| Crystal | Case | Theory | Remark | ¹⁷O C_Q [MHz] | Electric-field-gradient (EFG) asymmetry η |
|---|---|---|---|---|---|
| amorphous InGaZnO4 (cooled at 270 K/ps) | O atom (bonded to 3 Zn; 3.12 Å from the defect) at interstitial H (charge +1; as a hydroxyl; nearest metals Zn at 2.4 Å, Zn at 2.6 Å, In at 2.7 Å, Ga at 3.0 Å and In at 3.0 Å) | r2SCAN | such values missed their lab check; a learned potential made the glass; includes a lasting rearrangement of the glass | 4.85 | 0.21 |